1. orthorhombic MnAl6, cadmium atom occupying a manganese lattice site (Cd_{Mn}), 1 out of 6: r2SCAN meta-GGA a-axis length 7.479 Å, unit-cell edge length b 6.514 Å, unit-cell parameter c 8.817 Å, average bond length at the dopant site (10 nearest neighbors) 2.731 Å, change in cell volume per atom 2.660 %